First-principles data

Task: estimate the r2SCAN+U result for rhombohedral Cu₂NiO₅Zn (R3̄m).
Answer: cell volume per atom 9.8 Å^3/atom